DFT results

HSE predicts that a manganese-for-silicon substitution ($\mathrm{Mn_{Si}}$) in sinoite (Si$_{2}$N$_{2}$O) (+1 charge state, S = 1, near-C1 symmetry) has a summed spin population Σρ(Mn) of 1.93 electrons, a summed spin population Σρ(N) of -0.01 electrons, a summed spin population Σρ(O) of 0.02 electrons and a summed spin population Σρ(Si) of 0.05 electrons.
PBEsol on HSE06 geometries gives a manganese-for-zirconium substitution ($\mathrm{Mn_{Zr}}$) in monoclinic ZrO$_{2}$ (q = -2, S = 5/2, approximately C1 symmetry) a summed spin population Σρ(Mn) of 4.52 electrons, a summed spin population Σρ(O) of 0.39 electrons and a summed spin population Σρ(Zr) of 0.09 electrons.
HSE gives Mn on Ti's site in anatase TiO2 in I41/amd (charge 0, spin 3/2, about D2d symmetry) a summed spin population Σρ(Mn) of 2.92 electrons, a summed spin population Σρ(O) of 0.04 electrons and a summed spin population Σρ(Ti) of 0.05 electrons.